First-principles data

We ran r²SCAN on Pd5AgGa [P4/mmm] and found that its formation energy per atom is -0.24 eV atom⁻¹.